Calculated properties

## rhombohedral Li$_2$Mg$_2$Hf$_3$N$_6$ (space group R$\bar{3}$m)
r²SCAN results
bulk modulus K: 174 GPa

## MoO2 (space group I41/amd)
r²SCAN+U results
bulk modulus K: 181 GPa